First-principles data

Q: What does TM give for hafnium substituting for niobium ($\mathrm{Hf_{Nb}}$) (site 5 of 7) in Nb13 Pd3 in Amm2, orthorhombic (site fraction 1/26)?
A: The average DOS within approximately ±0.4 eV of the Fermi level is 0.924 states/eV per atom.

Task: estimate the r2SCAN result for CaPtNiGe2 in F222.
Answer: average DOS within approximately ±0.4 eV of the Fermi level 0.578 states/eV per atom

Q: What does r2SCAN+SOC give for carbon substituting for chlorine ($\mathrm{C_{Cl}}$) in Cl1 La5 Sn3 in P6$_3$/mcm, hexagonal (site fraction 1/4)?
A: The average DOS within approximately ±0.4 eV of the Fermi level is 0.647 states/eV per atom.

Task: estimate the PBEsol result for ruthenium substituting for cobalt ($\mathrm{Ru_{Co}}$) (next to 4 B, 2 Co and 9 Ni) in B4 Co4 Fe1 Ni3 in Amm2, orthorhombic (site fraction 1/12) (remark: doubtful).
Answer: average DOS within approximately ±0.4 eV of the Fermi level 0.905 states/eV per atom, spin polarization near the Fermi level -23.21 %, M$_{tot}$ per cell 11.39 μ_B and largest local magnetic moment (spin contribution) 1.983 μ_B

Q: What does HSE06 give for magnesium substituting for scandium ($\mathrm{Mg_{Sc}}$) (next to 4 Ag, 3 Ga and 1 Zn) in Ag2 Ga1 Sc4 Zn1 in R-3m, rhombohedral (site fraction 1/16)?
A: The average DOS within approximately ±0.4 eV of the Fermi level is 0.479 states/eV per atom.

Task: estimate the LDA result for gold substituting for copper ($\mathrm{Au_{Cu}}$) (next to 3 Co and 9 Cu) in Co1 Cu1 in R-3m, rhombohedral (25% Au-doped).
Answer: average DOS within approximately ±0.4 eV of the Fermi level 0.819 states/eV per atom, spin polarization near the Fermi level -53.97 %, M$_{tot}$ per cell 6.369 μ_B and largest local magnetic moment (spin contribution) 1.644 μ_B

Q: What does PBEsol give for a neutral C interstitial in YGe in C2/c (32-atom cell)?
A: The average DOS within approximately ±0.4 eV of the Fermi level is 0.550 states/eV per atom.

Task: estimate the LDA result for a neutral vacancy on the molybdenum sublattice ($\mathrm{V_{Mo}}$) (site 1 of 3) in Mo3 Se7 Ta1 Te1 in P3m1, trigonal (supercell of 36 atoms).
Answer: average DOS within approximately ±0.4 eV of the Fermi level 0.404 states/eV per atom

Task: estimate the PBEsol result for lithium substituting for iridium ($\mathrm{Li_{Ir}}$) in Ir1 Pd7 in Fm-3m, cubic (site fraction 1/4).
Answer: average DOS within approximately ±0.4 eV of the Fermi level 1.601 states/eV per atom

Task: estimate the HSE12s result for Ta substituting for Y in Y2RuNi in P4/mmm (1 in 16).
Answer: average DOS within approximately ±0.4 eV of the Fermi level 0.399 states/eV per atom

Q: What does LDA give for aluminum substituting for nickel ($\mathrm{Al_{Ni}}$) in Co1 Ni2 Sn4 in R-3m, rhombohedral (12.5% Al-doped)?
A: The average DOS within approximately ±0.4 eV of the Fermi level is 0.565 states/eV per atom.

Task: estimate the LDA result for neutral antisite titanium on the molybdenum sublattice ($\mathrm{Ti_{Mo}}$) (site 1 of 3) in Mo3 N6 Ti1 Zr2 in P312, trigonal (supercell of 36 atoms).
Answer: average DOS within approximately ±0.4 eV of the Fermi level 0.354 states/eV per atom

Q: What does PBEsol give for Mo substituting for Mn in MnFe2Si in Fm-3m (1 in 8)?
A: The average DOS within approximately ±0.4 eV of the Fermi level is 0.793 states/eV per atom, the spin polarization near the Fermi level is 80.39 %, the M$_{tot}$ per cell is 22.96 μ_B and the largest local magnetic moment (spin contribution) is 2.462 μ_B.

Q: What does r2SCAN+D3(BJ)+SOC give for a neutral native tin interstitial ($\mathrm{Sn_{i}}$) in B1 La2 Pd6 Sn1 in C2/m, monoclinic (supercell of 30 atoms)?
A: The average DOS within approximately ±0.4 eV of the Fermi level is 0.449 states/eV per atom.

Q: What does r2SCAN give for Pd substituting for Ir (site 2 of 3) in V3Ir5 in Amm2 (1 in 20)?
A: The average DOS within approximately ±0.4 eV of the Fermi level is 0.783 states/eV per atom.

Q: What does r2SCAN give for La6 N1 O5 in C2/m, monoclinic?
A: The average DOS within approximately ±0.4 eV of the Fermi level is 0.426 states/eV per atom.